HISS predicts that the As2 Ga3 In2 Sb3(100) surface (space group Imm2, no. 44) (8.6 Å film) has a computed bandgap of 1.2 eV.
SevenNet-l3i5 (machine-learned potential) gives the point defect P_C (site 4 of 6) in C8 Nb1 Ta4 V3 (space group Pmm2, no. 25) (1 in 16) a ΔE_sub of 0.8 eV.
PBE0 predicts that the point defect Sn_Ga (site 2 of 2) in Ga2 Mn1 S2 Se2 (space group P1, no. 1) (1 in 10) (remark: doubtful) has a computed widest DOS gap near the Fermi level EF of 1.436 eV.
PBEsol predicts that a (001) film of Ge1 Sc1 (about 10 Å thick, with Y for the outermost Sc) has an electron work function of 2.8 eV.
GAM gives the point defect Rh_Co in L12 VCo₃ (1 in 24) a ΔE_sub of -0.4 eV.
PBEsol predicts that Fe1 Na1 P1 (space group P4/nmm, no. 129) (remark: without LO-TO splitting) has a maximum zone-center phonon frequency (no LO-TO splitting) of 412 cm-1.
HSE06 predicts that the (100) surface of YPd5Al2 (space group I4/mmm) (8.2 Å film) has an electron work function of 4.2 eV.
vdW-DF-cx gives the neutral point defect V_W (12-fold site) in a sheet of S1 Te1 W1 (36-atom cell) an E_vac − E_VBM of 4.8 eV.
HSE12 gives the Co2 O7 P2(110) surface (space group C2/m, no. 12) (15.0 Å film) (remark: doubtful: it includes the strain energy of another functional's geometry) a surface energy γ of 0.4 J/m².
HSE06 predicts that the Ag8 Y3(100) surface (space group C2/m, no. 12) (9.1 Å film) has an electron work function of 3.6 eV.
r2SCAN predicts that the neutral point defect V_S (site 6 of 9) in a sheet of Mo3 S9 Se1 W2 (30-atom cell, from the pure elements) has an E_form of 3.1 eV.
r2SCAN gives the neutral point defect V_Se (3-fold site) in Cr1 Se8 Sn4 (space group R3̄m, no. 166) (26-atom cell, from the pure elements) (remark: doubtful) an E_form of 1.2 eV.